DFT results

Within r2SCAN meta-GGA, Ca3Au (Cmcm, No. 63) is found to have a nearest-neighbour bond length d(Ca–Au) of 3.04 Å.

Within r²SCAN+rVV10, Tl3Np2VSe6 (C2/m, No. 12) is found to have a nearest-neighbour bond length d(V–Se) of 2.70 Å, a nearest-neighbour bond length d(Np–Se) of 2.87 Å and a nearest-neighbour bond length d(Tl–Se) of 3.25 Å.

Within r²SCAN+rVV10, Rb3Au2TlSb2 (Pm, No. 6) is found to have a nearest-neighbour bond length d(Au–Sb) of 2.64 Å, a nearest-neighbour bond length d(Au–Tl) of 3.26 Å, a nearest-neighbour bond length d(Rb–Au) of 3.51 Å and a nearest-neighbour bond length d(Rb–Sb) of 3.57 Å.

Within r²SCAN+rVV10, Ba2MnTe2F2 (P-4m2) is found to have a nearest-neighbour bond length d(Ba–F) of 2.65 Å and a nearest-neighbour bond length d(Mn–Te) of 2.73 Å.

Within r2SCAN meta-GGA, CsGaH2 (Pnma, No. 62) is found to have a nearest-neighbour bond length d(Ga–H) of 1.65 Å and a nearest-neighbour bond length d(Cs–H) of 3.15 Å.

C10H10Br2N2O3 (P-1) was studied in r²SCAN+rVV10, where its nearest-neighbour bond length d(H–N) equals 1.03 Å, its nearest-neighbour bond length d(C–H) equals 1.08 Å, its nearest-neighbour bond length d(C–O) equals 1.21 Å, its nearest-neighbour bond length d(C–N) equals 1.35 Å, its shortest C–C bond length equals 1.38 Å and its nearest-neighbour bond length d(C–Br) equals 1.86 Å.

Within r²SCAN+U, Cu2MnF8 (Fmm2, No. 42) is found to have a nearest-neighbour bond length d(Mn–F) of 1.77 Å and a nearest-neighbour bond length d(Cu–F) of 1.83 Å.

Pt2CuAu (C2/m, No. 12) was studied in r2SCAN meta-GGA, where its nearest-neighbour bond length d(Pt–Cu) equals 2.69 Å and its nearest-neighbour bond length d(Cu–Au) equals 2.75 Å.

Ag2AlSn (P4/mmm, No. 123) was studied in r2SCAN meta-GGA, where its nearest-neighbour bond length d(Ag–Al) equals 2.77 Å and its shortest Sn–Sn bond length equals 3.00 Å.

Within r2SCAN meta-GGA, NiSiSe (Pca2_1, No. 29) is found to have a nearest-neighbour bond length d(Ni–Si) of 2.30 Å and a nearest-neighbour bond length d(Si–Se) of 2.37 Å.

Within r2SCAN meta-GGA, Y2MgSn2 (Immm, No. 71) is found to have a nearest-neighbour bond length d(Mg–Sn) of 2.87 Å and a nearest-neighbour bond length d(Y–Sn) of 3.23 Å.

Within r2SCAN meta-GGA, LaGaF (R-3m, No. 166) is found to have a nearest-neighbour bond length d(La–F) of 2.50 Å and a shortest Ga–Ga bond length of 2.52 Å.

FrAlH4 (I4_1/amd, No. 141) was studied in r2SCAN meta-GGA, where its nearest-neighbour bond length d(Al–H) equals 1.63 Å and its nearest-neighbour bond length d(Fr–H) equals 3.15 Å.

Cs6PoO6 (R-3, No. 148) was studied in r2SCAN meta-GGA, where its nearest-neighbour bond length d(Po–O) equals 2.09 Å and its nearest-neighbour bond length d(Cs–O) equals 2.84 Å.

BaSrGa2Si2 (P6_3/mmc, No. 194) was studied in r2SCAN meta-GGA, where its nearest-neighbour bond length d(Ga–Si) equals 2.43 Å, its nearest-neighbour bond length d(Sr–Ga) equals 3.36 Å and its nearest-neighbour bond length d(Ba–Si) equals 3.52 Å.

Within r²SCAN+rVV10, C6H14S2Te (P-1, No. 2) is found to have a nearest-neighbour bond length d(C–H) of 1.09 Å, a nearest-neighbour bond length d(C–S) of 1.85 Å and a nearest-neighbour bond length d(Te–S) of 2.42 Å.